Simulation summary

Zr3C in R-3m, (11-20) surface, 6.5 Å film by DFT (LDA) -> density of states N(E) averaged over approximately E_F ± 0.2 eV 1.196 states/eV per atom
Al3NiSr3Ge2 in P-62m, no. 189, Sn_Al defect, 16.7% Sn doping by DFT (r2SCAN) -> lattice parameter a 7.277 Å, lattice parameter c 4.520 Å, average nearest-neighbor distance at the 6-coordinate dopant site 2.920 Å, volume change per atom 1.805 %
Sc2Hf3NbN6 in C2/m, S substituting for N (site 1 of 2), 1 in 18 by DFT (PBEsol) -> substitutional energy 2.47 eV
BaPtIn3 in I4mm, (100) surface, 4.8 Å film by DFT (PBEsol) -> specific surface energy 0.77 J/m2
AgCu2VSe4 in P-42m, neutral Ag-on-Cu antisite, 32-atom cell, from the pure elements by DFT (r2SCAN) -> energy of formation 0.64 eV
RuRh3Al4 in Pmmm, neutral Al vacancy (next to 6 Al, 6 Rh and 2 Ru), 32-atom cell by DFT (PBEsol) -> density of states N(E) averaged over approximately E_F ± 0.4 eV 0.400 states/eV per atom
ordered Hf0.5Ti0.5RhSi in Pmn2_1, no. 31 by DFT (r2SCAN) -> density of states N(E) averaged over approximately E_F ± 0.4 eV 0.643 states/eV per atom, modulus of rigidity (Hill average) 103.1 GPa, Young's modulus E in the Hill approximation 264.3 GPa, alloy formation enthalpy from the Pnma parent compounds TiRhSi and HfRhSi 6.68 meV per atom, Hill-averaged Poisson ratio 0.282, aggregate compressional wave velocity V_P 6.136 km s⁻¹
Bi2UO6 in P-3m1, no. 164, (11-20)-oriented surface, thickness t = 5.8 Å by hybrid DFT (HSE06) -> specific surface energy 0.39 J/m2
V3Se2S2 in Cm, no. 8 by DFT (LDA) (remark: doubtful: it includes the strain energy of another functional's geometry) -> enthalpy of formation -0.95 eV/atom
Y4Mg5Ca in P4/mmm, no. 123 by SOGGA -> calculated energy band gap 0.00 eV
PtS in P42/mmc, Ag substituting for Pt, 1 in 16 by DFT (r2SCAN) -> substitutional energy 1.30 eV
PtCoGe4 in R-3m, no. 166 by DFT (r2SCAN) -> enthalpy of formation -0.16 eV/atom